According to PBEsol, the (11-20) surface of Pt2Al3 [P-3m1] (6.3 Å film) has a surface energy of 1.6 J/m². At the HSEsol level, the (001) surface of Au6Ag5In [Immm, no. 71] (12.2 Å thick) (remark: doubtful: it includes the strain energy of another functional's geometry) shows a surface energy of 1.2 J/m². According to WC, Ga2PAs [P4/mmm] has a density of states N(E) averaged over approximately EF ± 0.4 eV of 0.484 states/eV per atom. At the r2SCAN-L level, HfZr7S4 [Cmc21] (far pair) shows a density of states N(E) averaged over approximately EF ± 0.4 eV of 0.511 states/eV per atom. According to rMS-RPBEl, Ti6Cd2P [P-62m] has a calculated bandgap of 0.0 eV. At the WC level, the (11-20) surface of Ag2AuIn [P3m1] (6.0 Å film) shows a work function Φ of 4.3 eV. According to r2SCAN+rVV10, the (100) surface of Nb2Co2In [P4/mbm, no. 127] (3.5 Å thick) has a density of states N(E) averaged over approximately EF ± 0.2 eV of 0.855 states/eV per atom, a spin polarization P close to the Fermi level of 43.72 % and a largest single-site spin moment (m_max) of 1.696 μB. At the r²SCAN level, Sc3ZnO [Pm-3m, no. 221] shows a lattice constant a of 4.346 angstrom, a crystal density of 4.374 g/cm3, a mean nearest-neighbour distance of 2.353 angstrom and an average distance from Zn to its 12 nearest neighbors of 3.073 angstrom. According to PET-OMat-S (machine-learned potential), ordered CoNiGe1.5Si2.5 [Cm, no. 8] has a B0 of 144 GPa. At the PBEsol level, the (001) surface of Sc3Cu [Pnma] (9.0 Å film) shows a surface energy of 1.7 J/m². At the DSH level, As substituting for N in HfNH [F-43m] (7.69% As) shows a calculated widest band gap in the vicinity of the Fermi level of 2.330 eV and a calculated gap between the highest occupied and lowest unoccupied levels of 2.330 eV. At the DD-RSH-CAM level, ordered W0.5Mo0.5Se1.25Te0.75 [Pm, no. 6] shows a calculated widest band gap in the vicinity of the Fermi level of 1.282 eV and a calculated gap between the highest occupied and lowest unoccupied levels of 1.282 eV. According to PBEsol, a (100) film of Zr3Ta2C5 (~14 Å thick ({211} of the parent cubic lattice), outermost Ta replaced by Cr) has a density of states N(E) averaged over approximately EF ± 0.2 eV of 0.380 states/eV per atom, a spin polarization P close to the Fermi level of 0.49 % and a largest single-site spin moment (m_max) of 1.543 μB. At the HSE06 level, S substituting for Se in Be2SeTe [P-4m2] (1 in 16) shows a calculated widest band gap in the vicinity of the Fermi level of 2.586 eV and a calculated gap between the highest occupied and lowest unoccupied levels of 2.586 eV. At the SevenNet-0 (machine-learned potential) level, Vac_Se⁰ (site 3 of 7) in ordered W0.75Mo0.25S0.25Se1.75 [Pm, no. 6] (24-atom simulation cell, with respect to the elemental phases) (remark: doubtful: it includes the strain energy of another functional's geometry) shows a ΔEf of 2.7 eV. At the HISS level, Nb_Hf⁰ (site 2 of 3) in Hf3Ta2NbN6 [P3m1, no. 156] (48 atoms/cell) shows a density of states N(E) averaged over approximately EF ± 0.4 eV of 0.219 states/eV per atom. According to PBEsol, Vac_Co⁰ (site 1 of 13) in Co13Pd [Cm, no. 8] (42 atoms/cell) has a mean radial shift ⟨Δr⟩ of the defect's first neighbours (negative if inward) of -0.026 angstrom and a largest atomic shift in the host crystal of 0.053 angstrom. At the HSE06 level, In3Al2P4Sb [Cm] shows a calculated widest band gap in the vicinity of the Fermi level of 1.076 eV and a calculated gap between the highest occupied and lowest unoccupied levels of 1.076 eV. At the HSE06 level, Vac_Se⁰ (next to 1 Mn and 2 Pt) in a sheet of MnPt2Se6 (27-atom simulation cell, with respect to the elemental phases) (remark: doubtful: it includes the strain energy of another functional's geometry) shows a ΔEf of 1.4 eV. At the r²SCAN level, Vac_Pd⁰ (site 2 of 4) in Pd13Tl9 [P-3m1, no. 164] (44 atoms/cell) shows a mean radial shift ⟨Δr⟩ of the defect's first neighbours (negative if inward) of -0.026 angstrom and a largest atomic shift in the host crystal of 0.115 angstrom. According to PBEsol, Va_V⁰ in V2Al3 [C2/m, no. 12] (30 atoms/cell) has a density of states N(E) averaged over approximately EF ± 0.4 eV of 0.589 states/eV per atom. According to PBEsol, Ga_Si (site 1 of 4) in ordered Hf0.5Ti0.5WSi2 [Pm, no. 6] (1 in every 16 substituted) has a density of states N(E) averaged over approximately EF ± 0.4 eV of 0.505 states/eV per atom. At the r²SCAN level, Si_In in Mg2Ni3In3 [P6_3/mcm, no. 193] (1 in every 12 substituted) shows a lattice constant a of 7.456 angstrom, a lattice parameter c of 5.499 angstrom, an average bond length at the dopant site (15 nearest neighbors) of 2.989 angstrom and a change in cell volume per atom of -0.750 %. At the optB88-vdW level, Zr3SnTe8 [P6_3mc, no. 186] shows a density of states N(E) averaged over approximately EF ± 0.4 eV of 0.411 states/eV per atom. At the AM05 level, ordered Mg0.5Cd0.5S0.5Se0.5 [Cm, no. 8] shows a calculated bandgap of 1.6 eV. According to MS0, Ag substituting for Si (site 2 of 3) in open-framework Si (Si24) [Cmcm] (1 in 36) has a calculated gap between the highest occupied and lowest unoccupied levels of 0.000 eV. According to LDA, L21 TiNi2Ga has a density of states N(E) averaged over approximately EF ± 0.2 eV of 0.842 states/eV per atom and an average Fermi velocity of 2.749 10⁵ m/s. According to PET-OMat-S (machine-learned potential), Sn_Al in SrGaAlS4 [P4/nbm, no. 125] (1 in every 4 substituted) has a ΔE_sub of 2.9 eV. According to HSE06, Ta3Mo3CN3 [P4mm, no. 99] has a density of states N(E) averaged over approximately EF ± 0.4 eV of 0.302 states/eV per atom. At the PET-OMAD-S (machine-learned potential) level, a neutral La-on-Zr antisite in LaZrAs [P4/nmm] (24-atom cell, from the pure elements) shows a ΔEf of 0.8 eV. According to r²SCAN, a (001) film of TaPd2 (about 12 Å thick, with Ni for the outermost Pd) has a density of states N(E) averaged over approximately EF ± 0.2 eV of 0.731 states/eV per atom. According to HSE06, Na5NpO6 [C2/m, no. 12] has a calculated widest band gap in the vicinity of the Fermi level of 3.265 eV and a calculated gap between the highest occupied and lowest unoccupied levels of 3.265 eV.